Simulation summary

Crystal	System	Method	Remark	Result
elementary step SiH2Cl2* → SiH2Cl* + Cl* on the Si termination of Mo3Si(110) at 14.8 nm⁻² F precoverage	cell cross-section 1.35 nm^2	harmonic transition-state theory on rev-vdW-DF2	this method missed its lab check on clean surfaces' barriers; the layer has a lower arrangement that the search missed; the surface itself rearranges; counts from the reactant's rearranged layer; the top may be too high, as its layer is in a higher form than the reactant's; may include a further rebuilding of the surface	decadic logarithm of the reactive sticking coefficient at 300 °C in the absence of blocking by the layer -22.1
amorphous In-Ga-Zn-O (In:Ga:Zn = 1:3:2)	H atom (neighbours Ga at 1.67 Å (which has 4 O), In at 2.12 Å (4 O); nearest O at 2.55 and 2.66 Å) at an O vacancy holding one H (charge 0; as H on metal; the missing O was bonded to 1 In and 2 Ga; nearest metals Ga at 1.7 Å, In at 2.2 Å, Ga at 2.8 Å, Ga at 2.8 Å and Ga at 3.3 Å)	HSE06 on r²SCAN geometries	a learned potential made the glass; this form is never the stable one in HSE06	s-projected atomic spin population (PAW sphere) 0.002 electrons
initially unpassivated ZrN(100) with fluorine adsorbed to an areal density of 7.2 atoms/nm²	removal of one surface atom as ZrF(g), 0.84 nm^2 surface supercell	rev-vdW-DF2//r²SCAN+rVV10	not checked against measurements; an upper bound	removal energy of the most easily removed site found, with surface species providing any ligands 8.01 eV
a single Ti adatom at an A step (with a square microfacet) of Au(111)	-	DFT (PBEsol)	the same calculation in r2SCAN+rVV10 missed its lab check on metal adatoms; the adatom is metastable, as it's lower once it enters or rearranges the surface	adsorption energy at the step foot, relative to the free atom (negative = bound) -5.465 eV
a single Pt adatom on monolayer h-BN under 3% of biaxial tension	-	r²SCAN+rVV10	-	shortest distance to an B atom at the transition state of the lowest-barrier hop 2.13 Å; elevation above the unadsorbed surface's outermost atom at the activated state of the easiest hop 2.07 Å; net Bader charge at the saddle point of the lowest-energy hopping path -0.10 e; magnitude of the adatom's Hirshfeld spin moment at the transition state of the lowest-barrier hop 0.00 μ_B
BF3 adsorbed on fluorinated bixbyite Y2O3(111) with 3.1 bridging F per nm²	associative (non-dissociative) adsorption at 0.52 nm⁻²	r²SCAN+rVV10	not checked against measurements	adsorption energy, defined as E(adsorbate/surface) − E(surface) − E(free adsorbate) -2.86 eV
amorphous form of Ga2O3	O atom (neighbours Ga at 1.81 Å (which has 4 O), Ga at 1.89 Å (5 O), Ga at 2.19 Å (5 O)), quenched, defect-free, sample ID 6, 1 eV broadening applied, energy calibrant: measured ZnO peak	r²SCAN with a full core hole	such values missed their lab check; a learned potential made the glass	O K-edge absorption onset at a cross section of 0.25 Mb 531.92 eV; E_centroid (O K-edge XAS, 528–548 eV) 538.91 eV; O K-edge XANES peak energy (peak 1 of 3) 533.8 eV; E_peak (O K-edge XAS, 2nd of 3 peaks) 538.9 eV; position of the 3rd of 3 oxygen K-edge X-ray absorption peaks 541.3 eV
(CH3)3CNH2* → CH3C(CH2)(CH3)NH2* + H* on Ir(111) with 1.9 hfac ligands per nm² preadsorbed	1.61 nm² cell, hfac: hexafluoroacetylacetonate	harmonic transition-state theory on rev-vdW-DF2	this method missed its lab check on clean surfaces' barriers; may be too fast, as any rise to the separated fragments isn't counted	200 °C forward rate constant, log10(k/s⁻¹) 7.3; 300 °C forward rate constant, log10(k/s⁻¹) 8.2; 400 °C forward rate constant, log10(k/s⁻¹) 8.8
indium gallium oxide (amorphous, 1 In per 5 Ga)	In atom (neighbours O at 2.07, 2.09, 2.16, 2.26, 2.27 and 2.36 Å; nearest metal Ga at 2.91 Å), pristine structure from quench run 3	r²SCAN ΔSCF	not checked against measurements; a learned potential made the glass	ΔEB(In 3d) with respect to the pristine-film In average -0.12 eV
amorphous In-Ga-Zn-O (In:Ga:Zn = 1:3:6)	O atom (bonded to 1 In, 1 Ga and 2 Zn; 3.31 Å from the defect) at an O vacancy holding two H (charge +2; as one H on metal and a hydroxyl; the missing O was bonded to 4 Zn; nearest metals Zn at 1.8 Å, Zn at 2.1 Å, Zn at 2.7 Å, Zn at 2.9 Å and Ga at 3.5 Å)	HSE06 on r²SCAN geometries	such values missed their lab check; a learned potential made the glass	oxygen-17 quadrupolar coupling C_Q -3.71 MHz
V_Ga near the interface of SiO2 on the polar faces of GaN	0.6 Å into the GaN from interface 1, the Ga face, (0001), of GaN against SiO2, at a site bonded to 3 N + 1 O, Fermi level at the VBM of GaN, against α-Ga	r2SCAN meta-GGA	one site in one model; includes a wider rearrangement of the stack; not converged with the cell's size; not checked against measurements	E^f (q = +3) 2.90 eV
amorphous Ga-Zn oxide (Ga:Zn = 2:1)	Ga atom (with a share of the trapped electrons; neighbours O at 1.85, 1.85 and 2.19 Å; nearest metal Zn at 2.39 Å; 2.82 Å from the defect) at interstitial H (charge -1; as a hydroxyl; nearest metals Ga at 2.5 Å, Zn at 2.5 Å, Ga at 2.5 Å, Ga at 2.7 Å and Ga at 2.8 Å)	HSE06 ΔSCF on r²SCAN geometries	not checked against measurements; a learned potential made the glass; metals trap two of the electrons; without the cell's charged background, about 0.2 eV higher per unit of positive charge	ΔEB(Ga 2p) with respect to the pristine-film Ga average -0.40 eV